Calculated properties

## ZnHgS2 [P3m1], ordered P3m1 structure with 12% unlike-atom pairs
LDA results
theoretical VBM–CBM gap: 0.00 eV

## ZnCl2 [R-3m]
PBE+D3 results
theoretical VBM–CBM gap: 4.21 eV